r²SCAN+rVV10 gives Mo4Te5Se3 (space group Pm) a ΔEf of -0.39 eV atom⁻¹. PBE0 predicts that Sr₂Br₃F₁₃ (space group P-1, triclinic) has a ΔEf of -1.92 eV atom⁻¹.